* palladium phosphide PdP3 (space group No. 204): r²SCAN wavelength (dip in reflectance) 690 nm, reflectance (dip in reflectance) 46 %
* barium platinum indium oxide Ba2PtInO6 (space group No. 225): r²SCAN wavelength (dip in reflectance) 600 nm, reflectance (dip in reflectance) 14 %
* tantalum niobium carbide Ta2NbC3 (space group No. 71): r²SCAN wavelength (dip in reflectance) 420 nm, reflectance (dip in reflectance) 29 %
* CsCl-type SrCd: r²SCAN wavelength (dip in reflectance) 730 nm, reflectance (dip in reflectance) 51 %
* Zr-Ru-Ir compound Zr6Ru5Ir (space group No. 71): r²SCAN wavelength (dip in reflectance) 480 nm, reflectance (dip in reflectance) 46 %
* Hf-Mo-Zn compound Hf2MoZn2 (space group No. 65): r²SCAN wavelength (dip in reflectance) 620 nm, reflectance (dip in reflectance) 41 %
* europium platinum germanide EuPtGe3 (space group No. 107): r²SCAN wavelength (dip in reflectance) 500 nm, reflectance (dip in reflectance) 49 %
* V-Mo-Pt compound V2MoPt (space group No. 123): r²SCAN wavelength (dip in reflectance) 460 nm, reflectance (dip in reflectance) 56 %
* Y3Cu4Zn2 (space group Amm2): r²SCAN wavelength (dip in reflectance) 620 nm, reflectance (dip in reflectance) 48 %
* Au-In-Sn compound Au4In3Sn (space group No. 139): r²SCAN wavelength (dip in reflectance) 740 nm, reflectance (dip in reflectance) 79 %
* La-Sc-Pt-Al compound LaScPt2Al (space group No. 119): r²SCAN wavelength (dip in reflectance) 440 nm, reflectance (dip in reflectance) 33 %
* Zr2NiPd3Al2 (space group P3m1): r²SCAN wavelength (dip in reflectance) 670 nm, reflectance (dip in reflectance) 36 %
* Y-Ag-Ga compound YAgGa3 (space group No. 107): r²SCAN wavelength (dip in reflectance) 490 nm, reflectance (dip in reflectance) 59 %
* Ta-Pd compound TaPd2 (space group No. 71): r²SCAN wavelength (dip in reflectance) 460 nm, reflectance (dip in reflectance) 49 %
* calcium yttrium copper germanide Ca2YCu4Ge4 (space group No. 71): r²SCAN wavelength (dip in reflectance) 520 nm, reflectance (dip in reflectance) 39 %
* Ca-Zn-Ga compound Ca2ZnGa (space group No. 225): r²SCAN wavelength (dip in reflectance) 530 nm, reflectance (dip in reflectance) 50 %
* Sr-Mg-Sn compound Sr2MgSn (space group No. 225): r²SCAN wavelength (dip in reflectance) 690 nm, reflectance (dip in reflectance) 50 %
* W-Rh-Ir compound WRhIr (space group No. 11): r²SCAN wavelength (dip in reflectance) 690 nm, reflectance (dip in reflectance) 59 %
* niobium sulfide NbS2 (space group No. 166): r²SCAN+rVV10 wavelength (dip in reflectance) 420 nm, reflectance (dip in reflectance) 17 %
* barium iridium indium germanide BaIrInGe (space group No. 129): r²SCAN wavelength (dip in reflectance) 420 nm, reflectance (dip in reflectance) 34 %
* Y-Ni-Cu-Al compound Y2NiCu3Al4 (space group No. 115): r²SCAN wavelength (dip in reflectance) 410 nm, reflectance (dip in reflectance) 38 %
* ZrTiNi (space group Pnma): r²SCAN wavelength (dip in reflectance) 570 nm, reflectance (dip in reflectance) 51 %
* Ca5Ir2Zn5 (space group C2/m): r²SCAN wavelength (dip in reflectance) 430 nm, reflectance (dip in reflectance) 47 %
* MgHf3Ru4 (space group P4/mmm): r²SCAN wavelength (dip in reflectance) 460 nm, reflectance (dip in reflectance) 44 %